Calculated properties

formula & space group & case & functional & result \\
\hline
Nb-Au compound Nb3Au2 & I4/mmm & Li on the Au site (Li(Au)), substituted fraction x = 1/10 & DFT (PBEsol) & DOS near EF (about ±0.4 eV) 0.645 states/eV per atom \\
TaPt2Pd & Pmmn & W substituting for Ta, 1 in 8 & hybrid DFT (HSE06) & DOS near EF (about ±0.4 eV) 0.340 states/eV per atom \\
Sc3Hf2Ti3N8 (scandium hafnium titanium nitride) & C2/m & - & HLE17 & DOS near EF (about ±0.4 eV) 0.415 states/eV per atom \\
YFe2Ge2 & I4/mmm & - & DFT (r2SCAN) & DOS near EF (about ±0.4 eV) 0.647 states/eV per atom; spin polarisation in the vicinity of the Fermi level -35.37 %; maximum spin magnetic moment on a single atom 2.391 Bohr magnetons \\
Mn5FeC2 (manganese iron carbide) & Pmn21 & - & DFT (r2SCAN) & DOS near EF (about ±0.4 eV) 1.105 states/eV per atom \\
Au2AgTe4 (gold silver telluride) & C2/c & neutral antisite Au on the Ag sublattice (Au(Ag)), calculated in a cell of 28 atoms & r2SCAN+D3(BJ) & DOS near EF (about ±0.4 eV) 0.364 states/eV per atom \\
Nb-Rh-Pt compound Nb4RhPt3 & P4/mmm & Ti on the Nb site (Ti(Nb)) (next to 4 Nb and 8 Pt), substituted fraction x = 1/16 & r2SCAN+SOC & DOS near EF (about ±0.4 eV) 0.666 states/eV per atom \\
Sr2Pd4CuGa3 & P-4m2 & - & DFT (PBEsol) & DOS near EF (about ±0.4 eV) 0.477 states/eV per atom \\